HSE06 ΔSCF on r²SCAN+rVV10 geometries run on silanol-terminated SiO₂ (α-cristobalite, (101) face) with 4.9 single ≡Si–OH sites per nm², Cl atom (in C2H5Cl3Ta; bonded to Ta; accepting an H bond from O; one of 3 alike) of the adsorbed product of the step O-TaCl4* + BEt3 → O-TaEtCl3* + BEt2Cl (earlier: TaCl5 binds at O-H and loses Cl as HCl), adsorbed at a surface density of 0.61 × 10¹⁴ per cm² (remark: its lab check passed, but had no case like this; the product may have lower forms) finished: core-level Cl 2p3/2 binding energy (from the vacuum level of the adsorbate-free surface, calibrated to one measured line) = 204.96 eV
PBE0-D3(BJ) run on gaseous MgMe2 finished: Mg-C distance (centre to ligand) = 2.087 Å, intrinsic atomic orbital charge on the central Mg = 1.38 e, Bader charge on the central Mg = 1.56 e
DFT-r2SCAN run on P at the Σ5 (310)/[001] symmetric tilt GB in body-centred cubic Mo, most stable interstitial site, solute coverage of 1 atom per 0.78 nm² (remark: this method missed its lab check) finished: segregation energy from a substitutional site in bulk Mo (negative if bound) = -1.62 eV
DFT-HSE06 run on β-silicon nitride (P6₃/m), Cr_Si center, spin magnetic moments of 1 and 2 μB in charge states +1 and 0, respectively finished: transition level above valence band (+1/0) = 0.51 eV, transition level below conduction band (+1/0) = 5.26 eV
r²SCAN+rVV10 run on otherwise H-terminated Si(110), reaction SiH3CH3(g) → SiH3* + CH3* (dissociative adsorption) at two top atoms that surface each other across a trough (bare Si and bare Si), 1.25 nm² surface cell finished: Si-Si distance at the transition state (a bond that the reaction forms) = 3.01 Å, C-Si distance at the transition state (a bond that the reaction forms) = 2.14 Å, Si-C distance at the transition state (a bond that the reaction breaks) = 2.07 Å, lower bound on the transition state's imaginary frequency = 311 cm-1
rev-vdW-DF2 run on adsorbed SiClI₂ on Si-terminated C54-TiSi₂(111) (remark: this method missed its lab check) finished: formation energy (against HCl(g), SiH4(g), HI(g) and H2(g)) = -3.38 eV
PBEsol + Landauer transport run on Ta-terminated rock-salt TaN(111) / MnP-type NiSi(010) junction, bottom layer named first, 10:3 surface-cell coincidence, residual strain ≤ 1.7%, close-packed rows at 7° to those of the preceding crystal (remark: the same calculation in r2SCAN missed its lab check on sharp joins of pure metals; an idealized interface; may not be converged; a lower structure may exist) finished: specific resistance = 2.24 fΩ m², mean electron reflection probability (incident from the lower TaN) = 82.6 %, mean electron reflection probability (incident from the upper NiSi) = 47.8 %, Landauer conductance per area = 0.2915 ×10¹⁵ S/m²
ωB97M-V//ωB97X-D3(BJ) run on gaseous NiO(OH), name: hydroxooxonickel (remark: the doublet is spin-contaminated, so the true gap may differ much) finished: electronic energy of the doublet relative to the quartet = 0.20 eV
LAK with a full core hole on r²SCAN geometries run on a-InGaZnO₄, O atom (neighbours Zn at 2.02 Å (which has 4 O), In at 2.11 Å (5 O), In at 2.12 Å (5 O), In at 2.27 Å (5 O); 2.54 Å from the defect) at an O vacancy (charge +2; the missing O was bonded to 3 In; nearest metals In at 2.1 Å, In at 2.2 Å, In at 2.2 Å, Zn at 3.0 Å and In at 3.2 Å) (remark: such values missed their lab check; a learned potential made the glass) finished: shift of the onset of the O K-edge absorption (relative to the same atom without the defect) = -0.37 eV, shift of the centroid of the O K-edge absorption (relative to the same atom without the defect) = -0.36 eV
scalar-relativistic MP2 run on isolated neutral Ag–Ta atom pair, most stable electronic state found, E = 0 for the dissociated atoms (remark: not checked against measurements; lacks spin-orbit coupling, which matters here) finished: interaction energy (1.1 Å apart) = 149.4 eV, interaction energy (1.2 Å apart) = 94.00 eV, interaction energy (1.3 Å apart) = 59.31 eV, interaction energy (1.4 Å apart) = 37.36 eV, interaction energy (1.5 Å apart) = 23.47 eV, interaction energy (1.6 Å apart) = 14.64 eV
transition-state theory on ωB97M-V//r²SCAN+rVV10 run on amorphous Ta2O5 with 4.7 OH per nm², reaction [C2H3O2]* + MoO2Cl2 → Cl* + [C2H3O2]MoO2Cl* at a full inhibitor layer of acetic acid (bound by AcOH + OH* → C2H3O2* + H2O; 3.9 per nm²), less one molecule per cell,, 1.27 nm² cell, gas at 10 Pa (remark: not checked against measurements; in the adsorbed product the ligand only bridges to the surface; one patch of a glass that a learned potential made; the product can fall back, so it assumes a further step that takes 1 s; the slab has a lower form; with estimated vibrations) finished: log10 of the net rate per site in s⁻¹, ignoring competing reactions (250 °C) = -4.6, log10 of the net rate per site in s⁻¹, ignoring competing reactions (400 °C) = -4.6, log10 of the net rate per site in s⁻¹, ignoring competing reactions (550 °C) = -6.3
PBE0-D3(BJ)//ωB97X-D3(BJ) run on gas-phase reaction HfCpCl3 + SiF(OH)(OSiH3)2 → Hf(OSiF(OSiH3)2)CpCl2 + HCl, second reactant: a molecular model of a silanol beside a fluoride; surface modeled: silica (remark: not checked against measurements; the saddle lies below the separated products) finished: activation enthalpy at 298 K (from separated reactants, singlet path) = -9.7 kJ/mol